Simulation summary

Compound, Symmetry, Case, Functional, Remark, Result
diamond-cubic Ge, Fd-3m, "Na on Ge's site, charge -3, Na relaxed off the site, like an interstitial beside a vacancy, no free-carrier scattering, 1e20 defects/cm³", PBEsol (partly with r²SCAN force constants) + T-matrix and Boltzmann transport, "the same calculation in r2SCAN missed its lab check on dopants that give free carriers; from a small supercell, whose images affect the defect strongly; the host's gap nearly or wholly closes in this functional; rough, as an atom is too loosely held to be harmonic; sensitive to a small gap between the defect's levels", average inverse relaxation time for phonon-defect scattering at 0.5 THz 0.41 ns⁻¹; average inverse relaxation time for phonon-defect scattering at 1 THz 11 ns⁻¹; average inverse relaxation time for phonon-defect scattering at 1.5 THz 190 ns⁻¹; average inverse relaxation time for phonon-defect scattering at 2 THz 110 ns⁻¹; average inverse relaxation time for phonon-defect scattering at 3 THz 93 ns⁻¹; average inverse relaxation time for phonon-defect scattering at 4 THz 100 ns⁻¹
ZnInGaO4, R3m, "Ge on Zn's site, ordered model, charge +2, no free-carrier scattering, 1e20 defects/cm³", r²SCAN + T-matrix and Boltzmann transport, "this method missed its lab check on dopants that give free carriers; the defect's scattering is probably a little low; the real, disordered material conducts heat much less well", average inverse relaxation time for phonon-defect scattering at 0.5 THz 0.020 ns⁻¹; average inverse relaxation time for phonon-defect scattering at 1 THz 0.48 ns⁻¹; average inverse relaxation time for phonon-defect scattering at 1.5 THz 4.1 ns⁻¹
4H-SiC, -, "Ti in an interstitial position, 4H polytype, charge +2, 2 unpaired electrons, no free-carrier scattering, 1e20 defects/cm³", r²SCAN + T-matrix and Boltzmann transport, this method missed its lab check on dopants that give free carriers; the defect's scattering is probably a little low; leaves out scattering by the defect's spin or reorientation, average inverse relaxation time for phonon-defect scattering at 2 THz 0.30 ns⁻¹; average inverse relaxation time for phonon-defect scattering at 3 THz 1.7 ns⁻¹; average inverse relaxation time for phonon-defect scattering at 4 THz 6.4 ns⁻¹; average inverse relaxation time for phonon-defect scattering at 6 THz 130 ns⁻¹; average inverse relaxation time for phonon-defect scattering at 8 THz 140 ns⁻¹; average inverse relaxation time for phonon-defect scattering at 12 THz 160 ns⁻¹
β-Si3N4, -, "As replacing N, 6h N site, q = -2, As off-site, no free-carrier scattering, 1×10²⁰ cm⁻³", HSE06 (partly with r²SCAN force constants) + T-matrix and Boltzmann transport, the same calculation in r2SCAN missed its lab check on dopants that give free carriers; the defect's scattering is probably a little low; this method makes the pure crystal's conductivity far too high, average inverse relaxation time for phonon-defect scattering at 2 THz 2.3 ns⁻¹; average inverse relaxation time for phonon-defect scattering at 3 THz 110 ns⁻¹; average inverse relaxation time for phonon-defect scattering at 4 THz 100 ns⁻¹; average inverse relaxation time for phonon-defect scattering at 6 THz 210 ns⁻¹; average inverse relaxation time for phonon-defect scattering at 8 THz 210 ns⁻¹; average inverse relaxation time for phonon-defect scattering at 12 THz 230 ns⁻¹
zinc-blende InP, -, "K replacing In, 1E20 defects/cm3 of charge -2, K relaxes away from the ideal site, phonon scattering by carriers not included", r²SCAN + T-matrix and Boltzmann transport, this method missed its lab check on dopants that give free carriers; the defect's scattering is probably a little low, average inverse relaxation time for phonon-defect scattering at 0.5 THz 0.31 ns⁻¹; average inverse relaxation time for phonon-defect scattering at 1 THz 11 ns⁻¹; average inverse relaxation time for phonon-defect scattering at 1.5 THz 130 ns⁻¹; average inverse relaxation time for phonon-defect scattering at 2 THz 77 ns⁻¹; average inverse relaxation time for phonon-defect scattering at 3 THz 64 ns⁻¹
wurtzite GaN, -, "Fe in an interstitial position, q = +3, S = 5/2, without phonon–carrier scattering, n_def = 1×10²⁰ cm⁻³", HSE06 (partly with r²SCAN force constants) + T-matrix and Boltzmann transport, the same calculation in r2SCAN missed its lab check on dopants that give free carriers; the defect's scattering is probably a little low; leaves out scattering by the defect's spin or reorientation, average inverse relaxation time for phonon-defect scattering at 1 THz 0.11 ns⁻¹; average inverse relaxation time for phonon-defect scattering at 1.5 THz 0.70 ns⁻¹; average inverse relaxation time for phonon-defect scattering at 2 THz 3.3 ns⁻¹; average inverse relaxation time for phonon-defect scattering at 3 THz 83 ns⁻¹; average inverse relaxation time for phonon-defect scattering at 4 THz 140 ns⁻¹; average inverse relaxation time for phonon-defect scattering at 6 THz 130 ns⁻¹
zinc-blende InAs, "F-43m, No. 216", "Cd replacing In, q = -1, defect density 1×10²⁰ cm⁻³, without phonon-carrier scattering", r²SCAN + T-matrix and Boltzmann transport, this method missed its lab check on dopants that give free carriers; the defect's scattering is probably a little low; the host's gap nearly or wholly closes in this functional, average inverse relaxation time for phonon-defect scattering at 0.5 THz 0.018 ns⁻¹; average inverse relaxation time for phonon-defect scattering at 1 THz 0.82 ns⁻¹; average inverse relaxation time for phonon-defect scattering at 1.5 THz 25 ns⁻¹; average inverse relaxation time for phonon-defect scattering at 2 THz 19 ns⁻¹
B1 MgO, -, "Cu replacing Mg, neutral charge state, 1 unpaired electron, defect concentration 1 × 10²⁰ cm⁻³", HSE06 (partly with r²SCAN force constants) + T-matrix and Boltzmann transport, "the same calculation in r2SCAN missed its lab check; leaves out scattering by the defect's spin or reorientation; from a small supercell, whose images affect the defect strongly", average inverse relaxation time for phonon-defect scattering at 2 THz 41 ns⁻¹; average inverse relaxation time for phonon-defect scattering at 3 THz 290 ns⁻¹; average inverse relaxation time for phonon-defect scattering at 4 THz 170 ns⁻¹; average inverse relaxation time for phonon-defect scattering at 6 THz 210 ns⁻¹; average inverse relaxation time for phonon-defect scattering at 8 THz 59 ns⁻¹; average inverse relaxation time for phonon-defect scattering at 12 THz 59 ns⁻¹
B4 ZnO, -, "Fe in an interstitial position, q = +2, S = 4/2, without phonon–carrier scattering, n_def = 1×10²⁰ cm⁻³", r²SCAN + T-matrix and Boltzmann transport, this method missed its lab check on dopants that give free carriers; the defect's scattering is probably a little low; leaves out scattering by the defect's spin or reorientation; the longest shear waves are probably too slow, average inverse relaxation time for phonon-defect scattering at 0.5 THz 0.061 ns⁻¹; average inverse relaxation time for phonon-defect scattering at 1 THz 1.3 ns⁻¹
C, "Fd-3m, No. 227", "Ar in an interstitial position, 1 × 10²⁰ neutral defects per cubic centimeter", HSE06 (partly with r²SCAN force constants) + T-matrix and Boltzmann transport, "the same calculation in r2SCAN missed its lab check; from a small supercell, whose images affect the defect strongly", average inverse relaxation time for phonon-defect scattering at 4 THz 0.71 ns⁻¹; average inverse relaxation time for phonon-defect scattering at 6 THz 6.8 ns⁻¹; average inverse relaxation time for phonon-defect scattering at 8 THz 220 ns⁻¹; average inverse relaxation time for phonon-defect scattering at 12 THz 120 ns⁻¹; average inverse relaxation time for phonon-defect scattering at 16 THz 150 ns⁻¹; average inverse relaxation time for phonon-defect scattering at 24 THz 130 ns⁻¹
c-In2O3, -, "Mn replacing In, In(C2) site, +2 charge state, 2 unpaired electrons, without free-carrier scattering, defect density 1×10^20 cm^-3", r²SCAN + T-matrix and Boltzmann transport, this method missed its lab check on dopants that give free carriers; the defect's scattering is probably a little low; leaves out scattering by the defect's spin or reorientation; sensitive to a small gap between the defect's levels, average inverse relaxation time for phonon-defect scattering at 0.5 THz 0.033 ns⁻¹; average inverse relaxation time for phonon-defect scattering at 1 THz 0.54 ns⁻¹; average inverse relaxation time for phonon-defect scattering at 1.5 THz 2.9 ns⁻¹; average inverse relaxation time for phonon-defect scattering at 2 THz 11 ns⁻¹; average inverse relaxation time for phonon-defect scattering at 3 THz 75 ns⁻¹; average inverse relaxation time for phonon-defect scattering at 4 THz 83 ns⁻¹
α-Ga2O3, "R-3c, No. 167", "As replacing O, 1E20 defects/cm3 of charge +5, As shifted off its lattice site (interstitial-like, adjacent vacancy), phonon scattering by carriers not included", HSE06 (partly with r²SCAN force constants) + T-matrix and Boltzmann transport, "the same calculation in r2SCAN missed its lab check on dopants that give free carriers; the defect's scattering is probably a little low; rough, as a distortion around the defect is nearly unstable", average inverse relaxation time for phonon-defect scattering at 1.5 THz 300 ns⁻¹; average inverse relaxation time for phonon-defect scattering at 2 THz 190 ns⁻¹; average inverse relaxation time for phonon-defect scattering at 3 THz 350 ns⁻¹; average inverse relaxation time for phonon-defect scattering at 4 THz 260 ns⁻¹; average inverse relaxation time for phonon-defect scattering at 6 THz 270 ns⁻¹; average inverse relaxation time for phonon-defect scattering at 8 THz 280 ns⁻¹
zinc-blende ZnTe, -, "P replacing Te, q = -1, defect density 1×10²⁰ cm⁻³, without phonon-carrier scattering", r²SCAN + T-matrix and Boltzmann transport, this method missed its lab check on dopants that give free carriers; the defect's scattering is probably a little low, average inverse relaxation time for phonon-defect scattering at 0.5 THz 0.068 ns⁻¹; average inverse relaxation time for phonon-defect scattering at 1 THz 1.5 ns⁻¹; average inverse relaxation time for phonon-defect scattering at 1.5 THz 13 ns⁻¹; average inverse relaxation time for phonon-defect scattering at 2 THz 51 ns⁻¹
zinc-blende GaSb, -, "Cu in an interstitial position, q = +1, defect density 1×10²⁰ cm⁻³, without phonon-carrier scattering", PBEsol (partly with r²SCAN force constants) + T-matrix and Boltzmann transport, the same calculation in r2SCAN missed its lab check on dopants that give free carriers; the defect's scattering is probably a little low; the host's gap nearly or wholly closes in this functional, average inverse relaxation time for phonon-defect scattering at 0.5 THz 0.041 ns⁻¹; average inverse relaxation time for phonon-defect scattering at 1 THz 2.1 ns⁻¹; average inverse relaxation time for phonon-defect scattering at 1.5 THz 34 ns⁻¹; average inverse relaxation time for phonon-defect scattering at 2 THz 43 ns⁻¹; average inverse relaxation time for phonon-defect scattering at 3 THz 83 ns⁻¹
α-Al2O3, -, "Se replacing O, 1E20 defects/cm3 of charge +4, Se shifted off its lattice site (interstitial-like, adjacent vacancy), phonon scattering by carriers not included", PBEsol (partly with r²SCAN force constants) + T-matrix and Boltzmann transport, the same calculation in r2SCAN missed its lab check on dopants that give free carriers; the defect's scattering is probably a little low, average inverse relaxation time for phonon-defect scattering at 2 THz 4.5 ns⁻¹; average inverse relaxation time for phonon-defect scattering at 3 THz 65 ns⁻¹; average inverse relaxation time for phonon-defect scattering at 4 THz 240 ns⁻¹; average inverse relaxation time for phonon-defect scattering at 6 THz 380 ns⁻¹; average inverse relaxation time for phonon-defect scattering at 8 THz 350 ns⁻¹; average inverse relaxation time for phonon-defect scattering at 12 THz 300 ns⁻¹
zinc-blende GeSi, F-43m, "interstitial Pt, ordered model, neutral, 1e20 defects/cm³", PBEsol (partly with r²SCAN force constants) + T-matrix and Boltzmann transport, "the same calculation in r2SCAN missed its lab check; from a small supercell, whose images affect the defect strongly; the real, disordered material conducts heat much less well; rough, as an atom is too loosely held to be harmonic", average inverse relaxation time for phonon-defect scattering at 0.5 THz 0.14 ns⁻¹; average inverse relaxation time for phonon-defect scattering at 1 THz 5.0 ns⁻¹; average inverse relaxation time for phonon-defect scattering at 1.5 THz 77 ns⁻¹; average inverse relaxation time for phonon-defect scattering at 2 THz 140 ns⁻¹; average inverse relaxation time for phonon-defect scattering at 3 THz 99 ns⁻¹; average inverse relaxation time for phonon-defect scattering at 4 THz 110 ns⁻¹
wurtzite InN, -, "Fe in an interstitial position, q = +2, S = 4/2, without phonon–carrier scattering, n_def = 1×10²⁰ cm⁻³", r²SCAN + T-matrix and Boltzmann transport, this method missed its lab check on dopants that give free carriers; the defect's scattering is probably a little low; leaves out scattering by the defect's spin or reorientation, average inverse relaxation time for phonon-defect scattering at 0.5 THz 0.016 ns⁻¹; average inverse relaxation time for phonon-defect scattering at 1 THz 0.33 ns⁻¹; average inverse relaxation time for phonon-defect scattering at 1.5 THz 2.4 ns⁻¹; average inverse relaxation time for phonon-defect scattering at 2 THz 17 ns⁻¹; average inverse relaxation time for phonon-defect scattering at 3 THz 89 ns⁻¹; average inverse relaxation time for phonon-defect scattering at 4 THz 89 ns⁻¹